DFT results

- InGaZnO<sub>4</sub> in a low-density amorphous state at 5.53 g/cm³, O atom (bonded to 2 Ga and 1 Zn at 1.83 to 2.09 Å), defect-free quenched configuration #3: HSE06 on r²SCAN geometries (remark: such values missed their lab check; a learned potential made the glass) ¹⁷O quadrupole coupling constant (C_Q) 4.23 MHz